formula  symmetry  case  theory  electronic DOS in a window of about ±0.4 eV centered on the Fermi energy [states/eV per atom]
HfZrTa4  F-43m  -  DFT (PBEsol)  1.746
TaCu2Al  P4mm  neutral antisite Ta on the Al sublattice, 32-atom cell  DFT (LDA)  0.413
Ga4NPAs2  Pmm2  O substituting for N, 1 in 4  DFT (r2SCAN)  0.086
ordered TiSi0.5Ge1.5  C222  Ga incorporated on the Si sublattice, 1 in 6  DFT (PBEsol)  0.408
Y2Pt3PdCd2  Cm  -  DFT (r2SCAN)  0.381
Ca2HfPt4Ga3  P-4m2  neutral antisite Hf on the Pt sublattice (site 1 of 3), 30-atom cell  DFT (PBEsol)  0.549
Hf4Ti2Al3C3  C2/c  neutral antisite Al on the Ti sublattice, 24-atom cell  DFT (r2SCAN)  0.360
Ti2WRu  P4/mmm  Pd substituting for Ru, 25% Pd  r²SCAN+SOC  0.757